Computed values

According to HSE06, substitutional Sn on the Ge site (SnGe) in GeF<sub>2</sub> in P2<sub>1</sub>2<sub>1</sub>2<sub>1</sub> (6.25% Sn doping) has a calculated maximum bandgap in the neighbourhood of the Fermi energy of 5.090 eV and a calculated HOMO-LUMO gap of 5.090 eV.
According to MACE-MPA-0 (machine-learned potential), an intermetallic Mn<sub>4</sub>GaAl<sub>5</sub>(100) slab in C2/m (5.9 Å thick layer) has a γ<sub>surf</sub> of 1.7 J m⁻².
According to HSE06, InK<sub>4</sub>Br<sub>2</sub>Cl<sub>3</sub> in C2/m has a density ρ of 2.599 g/cm³, a mean nearest-neighbour (NN) spacing of 3.190 Å, a lattice parameter a of 14.52 Å, a lattice constant b of 6.507 Å, a length of lattice vector c of 10.26 Å and a lattice parameter β (conventional cell) of 134.9 °.
According to HSE06, the (001) surface of YRuO3 in Pnma (7.7 Å film) (remark: doubtful: it includes the strain energy of another functional's geometry) has a γ<sub>surf</sub> of 1.6 J m⁻².